First-principles data

formula	symmetry	theory	result
Co3Ni6Pt	P21/m	r2SCAN meta-GGA	formation enthalpy 0.00 eV per atom
Sc5Mg2Rh2In	P4/mbm	r2SCAN meta-GGA	first-neighbor distance r(Sc–Rh) 2.59 Å; first-neighbor distance r(Sc–In) 3.05 Å; first-neighbor distance r(Mg–Rh) 3.18 Å